Simulation summary

Formula	Symmetry	Case	Functional	Calculated bandgap energy [eV]
CsPbI3	I4/mcm	[100] axis strained by +3.6%, remaining dimensions unchanged	HSE06@PBE	1.95
Fe3Ga	Pm-3m	keeping the Fe3Si lattice	DFT (r2SCAN)	0.00
Au2CuSn3	P63/mcm	+2% equibiaxial strain in (0001)	DFT (r2SCAN)	0.00
NbTiCo4	F-43m	-	DFT (r2SCAN)	0.00
MnCoAs4	P2/m	+1% biaxial strain in the (001) plane	DFT (LDA)	0.00
CaCrO3	Pm-3m	at 2.5 GPa	DFT (PBE)	0.00
AuCuV2Se4	P-6m2	at 10 GPa	DFT (PBEsol)	0.00
Mg2CrSeO8	Amm2	keeping the Mg2CrMoO8 lattice	HSEsol	3.84